{"compound": "clean (1̄11) face of HfO₂ in the monoclinic phase", "system": "Si atom (in Cl4Si2; bonded to 2 Cl and Si, and to O of the surface; one of 2 alike) of reacted Si2Cl6 (split into Cl4Si2 (on Hf and O) and 2 × Cl (on Hf)), surface coverage 0.76 nm⁻²", "method": "HSE06 ΔSCF on r2SCAN+rVV10 geometries", "remark": "not checked against measurements; other products may be lower", "ΔE_B(Si 2p3/2) relative to Si coordinated by 3 Cl and one Si in Si₂Cl₆ gas [eV]": -1.15}
{"compound": "amorphous Al₂O₃ with a surface fluorine density of 7.2 nm⁻²", "system": "Si atom (bonded to 3 H and N) of intact adsorbed SiH3(NiPr2), surface coverage 0.90 nm⁻²", "method": "r2SCAN ΔSCF on r2SCAN+rVV10 geometries", "remark": "not checked against measurements; one small patch, and a learned potential made the glass; the surface is metastable, as it has a lower form; a bond of the surface opens", "Si 2p3/2 CLS (reference: Si bonded to 3 H and N in SiH₃(NiPr₂) gas) [eV]": 1.38, "initial-state part of the Si 2p3/2 shift (relative to Si bonded to 3 H and N in gaseous SiH3(NiPr2)) [eV]": 2.25, "final-state (screening) part of the Si 2p3/2 shift (relative to Si bonded to 3 H and N in gaseous SiH3(NiPr2)) [eV]": -0.87}
{"compound": "pristine NiSi(010) in the Pnma setting with b as the smallest lattice parameter", "system": "Si atom (in Cl4Si2; bonded to 2 Cl and Si, and to Ni of the surface) of reacted Si2Cl6 (split into Cl4Si2 (on Ni and Si) and 2 × Cl (on Si)), surface coverage 0.89 nm⁻²", "method": "r2SCAN ΔSCF on r2SCAN+rVV10 geometries", "remark": "not checked against measurements; the thin slab distorts; the surface is metastable, as it has a lower form; other products may be lower", "chemical shift of the silicon 2p3/2 binding energy relative to Si with 3 Cl and one Si as neighbours in Si₂Cl₆ vapour after adding the work function of the surface without adsorbate [eV]": -3.77, "initial-state part of the Si 2p3/2 XPS chemical shift relative to silicon with 3 Cl and one Si as bonded neighbors in Si₂Cl₆ vapor (work function of the surface before adsorption added) [eV]": -1.08, "final-state effect on the silicon 2p3/2 core-level shift from silicon bonded to 3 Cl and another Si in an isolated Si₂Cl₆ molecule after vacuum-level alignment with the adsorbate-free surface's work function [eV]": -2.69}
{"compound": "adsorbate-free W(110)", "system": "Si atom (bonded to 3 H and N, and to 2 W of the surface) of intact adsorbed trisilylamine, surface coverage 0.88 nm⁻²", "method": "RPBE ΔSCF on r2SCAN+rVV10 geometries", "remark": "not checked against measurements; partly dissociated, with a bond stretched by over 18%; at best metastable, as a reacted form is lower", "Si 2p3/2 XPS chemical shift vs. Si bonded to 3 H and N in the free SiH₃(NSi₂H₆) molecule, corrected by adding the work function of the surface without the adsorbate [eV]": -1.89}
{"compound": "adsorbate-free Ru(0001)", "system": "Si atom (in C2H6Si; bonded to 2 C, and to 3 Ru of the surface) of the adsorbed product of the step SiMe3* → SiMe2* + Me* (earlier: SiMe3(NMe2) dissociates at its bond to NMe2), surface coverage 0.99 nm⁻²", "method": "RPBE ΔSCF on r2SCAN+rVV10 geometries", "remark": "not checked against measurements; the product may have lower forms", "core-level Si 2p3/2 binding-energy shift (relative to Si bonded to N and 3 C in gaseous SiMe3(NMe2), after adding the adsorbate-free surface's work function) [eV]": -1.77}
{"compound": "clean RuAl(110)", "system": "Si atom (in SiH; bonded to H, and to 2 Ru of the surface) of reacted SiH2I2 (split into SiH (on Ru), H (on Ru), I (on Ru) and I (on Al and Ru)), surface coverage 1.00 nm⁻²", "method": "r2SCAN ΔSCF on r2SCAN+rVV10 geometries", "remark": "not checked against measurements; other products may be lower", "work-function-corrected Si 2p3/2 BE shift (adsorbate-free surface Φ added) relative to Si coordinated by 2 H and 2 I in gas-phase SiH₂I₂ [eV]": -4.01, "initial-state component of the Si 2p3/2 chemical shift with respect to silicon bonded to 2 hydrogen and 2 iodine atoms in gaseous SiH₂I₂, after adding the work function of the surface before adsorption [eV]": -0.96, "final-state (screening) part of the Si 2p3/2 shift (relative to Si bonded to 2 H and 2 I in gaseous SiH2I2, after adding the adsorbate-free surface's work function) [eV]": -3.05}
{"compound": "clean CoSi₂(111) surface with Si–Co–Si trilayer termination", "system": "Si atom (in SiH3; bonded to 3 H, and to Co of the surface) of reacted SiH4 (split into SiH3 (on Co) and H (on Co and Si)), surface coverage 0.91 nm⁻²", "method": "r2SCAN ΔSCF on r2SCAN+rVV10 geometries", "remark": "not checked against measurements; other products may be lower", "Si 2p3/2 BE shift from Si with 4 bonded H neighbors in SiH₄ vapor (WF of the adsorbate-free surface added) [eV]": -2.69, "silicon 2p3/2 chemical shift (initial-state part, relative to silicon bonded to 4 H in SiH₄ vapour, after adding the work function of the surface without adsorbates) [eV]": 0.50, "screening contribution ΔE_scr to the Si 2p3/2 XPS shift from Si with 4 H nearest neighbours in SiH₄ vapour, after adding the surface's pre-adsorption work function [eV]": -3.19}
{"compound": "α-cristobalite SiO2(101) with 4.9 single silanols per nm²", "system": "Si atom (in Cl4H2NSi2; bonded to N, Cl and Si, and to O of the surface) of the adsorbed product of the step O-Si(SiCl3)Cl2* + NH3 → O-Si(SiCl3)Cl(NH2)* + HCl (earlier: Si2Cl6 binds at O-H and loses Cl as HCl; SiCl3 = trichlorosilyl), coverage 0.61 per nm²", "method": "PBEsol ΔSCF on r2SCAN+rVV10 geometries", "remark": "not checked against measurements; the product may have lower forms", "ΔE_B(Si 2p3/2) relative to Si coordinated by 3 Cl and one Si in Si₂Cl₆ gas [eV]": -1.02}
{"compound": "adsorbate-free Mo(110)", "system": "Si atom (bonded to N and 3 C) of intact adsorbed SiMe3(NMe2), surface coverage 0.89 nm⁻²", "method": "RPBE ΔSCF on r2SCAN+rVV10 geometries", "remark": "not checked against measurements; at best metastable, as a reacted form is lower; the hole is probably overscreened in this small cell", "core-level Si 2p3/2 binding-energy shift (relative to Si bonded to N and 3 C in gaseous SiMe3(NMe2), after adding the adsorbate-free surface's work function) [eV]": 0.05}
{"compound": "β-Si3N4(0001) with 6.0 NH2 and 6.0 NH per nm²", "system": "Si atom (bonded to 2 H, and to N of the surface) of intact adsorbed SiH2, coverage 0.67 per nm²", "method": "r2SCAN ΔSCF on r2SCAN+rVV10 geometries", "remark": "not checked against measurements", "shift in Si 2p3/2 core ionisation energy relative to silicon attached to 2 H in SiH₂ gas [eV]": -5.08, "initial-state Si 2p3/2 chemical shift referenced to Si bonded to 2 H atoms in the free SiH₂ molecule [eV]": -2.95, "Si 2p3/2 core-level shift minus its initial-state part, relative to Si bonded to 2 H in gas-phase SiH₂ [eV]": -2.13}
{"compound": "bare Si(100), with buckled dimers (p(2×2))", "system": "Si atom (in C4H13N2Si; bonded to H and 2 N, and to Si of the surface) of reacted SiH(NMe2)3 (split into C4H13N2Si (on Si) and C2H6N (on Si)), coverage 0.85 per nm²", "method": "HSE06 ΔSCF on r2SCAN+rVV10 geometries", "remark": "not checked against measurements; other products may be lower", "core-level Si 2p3/2 binding-energy shift (relative to Si bonded to H and 3 N in gaseous SiH(NMe2)3) [eV]": 0.08}
{"compound": "adsorbate-free Ir(111)", "system": "Si atom (in Cl2Si; bonded to 2 Cl, and to 3 Ir of the surface) of reacted SiH2Cl2 (split into Cl2Si (on Ir) and 2 × H (on Ir)), surface coverage 0.98 nm⁻²", "method": "RPBE ΔSCF on r2SCAN+rVV10 geometries", "remark": "not checked against measurements; other products may be lower", "work-function-corrected Si 2p3/2 BE shift (adsorbate-free surface Φ added) relative to Si coordinated by 2 H and 2 Cl in gas-phase SiH₂Cl₂ [eV]": -2.70}